Calculated properties

1. BeCdGeO4 in I-4, #82, In_Ge, 1-in-5 replacement: HSE06 (remark: doubtful: it includes the strain energy of another functional's geometry) energy of substitution 4.54 eV
2. Hf3Co4Ge2Si2 in C2/m, #12, Sc_Hf (6-fold site), 1-in-9 replacement: r2SCAN+SOC (remark: doubtful: it includes the strain energy of another functional's geometry) energy of substitution -0.29 eV
3. Y2BiO2 in I4/mmm, In substituting for Y, 1 in 10: r2SCAN+D3(BJ)-ATM energy of substitution 5.23 eV
4. intermetallic LaNi2In in P6_3/mmc, #194, Sr_La, 1-in-8 replacement: BEEF-vdW (remark: doubtful: it includes the strain energy of another functional's geometry) energy of substitution 0.84 eV
5. beryllium zinc telluride (BeZn7Te8) in Amm2, #38, Ga_Zn (site 2 of 4), 1-in-14 replacement: r2SCAN+SOC (remark: doubtful: it includes the strain energy of another functional's geometry) energy of substitution 1.22 eV
6. intermetallic MoNiAl10 in R-3, #148, Mn_Ni, 1-in-4 replacement: HSE06 energy of substitution 1.34 eV
7. Si4CGe3 in P-4m2, Sn substituting for Ge (site 1 of 2), 1 in 12: AM05 (remark: doubtful: it includes the strain energy of another functional's geometry) energy of substitution 0.96 eV
8. intermetallic VCuAl in P4/nmm, #129, W_V, 1-in-8 replacement: OFR2 (remark: doubtful: it includes the strain energy of another functional's geometry) energy of substitution 0.30 eV
9. scandium indium bismuth oxide (Sc4InBiO) in P2_1/m, #11, Mo_Sc (site 1 of 3), 1-in-16 replacement: PBEsol energy of substitution 3.18 eV
10. manganese iron silicide (MnFeSi2) in Fm-3m, #225, Re_Mn, 1-in-8 replacement: SevenNet-l3i5 (machine-learned potential) energy of substitution 0.98 eV
11. Mg2Sn2PAs3 in C2, #5, Te_P, 1-in-4 replacement: r2SCAN+SOC (remark: doubtful: it includes the strain energy of another functional's geometry) energy of substitution 0.70 eV
12. CdI2-type SiS2 in P-3m1, V substituting for Si, 1 in 9: r2SCAN+D3(BJ) energy of substitution -0.40 eV
13. β-W-type Nb3In, Re_Nb, 1-in-24 replacement: r2SCAN+SOC (remark: doubtful: it includes the strain energy of another functional's geometry) energy of substitution 0.19 eV
14. Sc3In2AlN6 in P2/m, Si substituting for In, 1 in 4: HSE06 (remark: doubtful: it includes the strain energy of another functional's geometry) energy of substitution -0.48 eV
15. RaBiO2I in C2/c, #15, S_O, 1-in-12 replacement: HSE06 energy of substitution 2.32 eV
16. beta-trilithium tantalate, Sn_Ta, 1-in-4 replacement: r2SCAN energy of substitution 7.61 eV
17. Cu2HgSiS3Te in Cm, #8, Ge_Si, 1-in-4 replacement: r2SCAN energy of substitution 0.70 eV
18. Ta3Si5C8 in Pm, #6, In_Si (site 3 of 5), 1-in-10 replacement: r2SCAN+SOC (remark: doubtful: it includes the strain energy of another functional's geometry) energy of substitution 1.15 eV
19. HfTaSn2S8 in C2/m, Sb substituting for Sn, 1 in 4: r2SCAN+D3(BJ) energy of substitution 1.26 eV
20. Ga5Al3P6As2 in Cm, #8, Pb_Al (next to 3 As and 1 P), 1-in-6 replacement: MACE-MPA-0 (machine-learned potential) energy of substitution 1.93 eV
21. LaCo2SiP in I4mm, #107, B_P, 1-in-5 replacement: PBEsol energy of substitution 1.99 eV
22. fluorite-type platinum dialuminide in Fm-3m, #225, W_Pt, 1-in-8 replacement: SCAN (remark: doubtful: it includes the strain energy of another functional's geometry) energy of substitution 6.03 eV
23. Y6ZnGeN8 in P-42m, Al substituting for Ge, 1 in 4: HSE06 energy of substitution -0.39 eV
24. Zn8S3Se2Te3 in Pm, #6, P_Se (site 2 of 2), 1-in-4 replacement: mBEEF (remark: doubtful: it includes the strain energy of another functional's geometry) energy of substitution 1.73 eV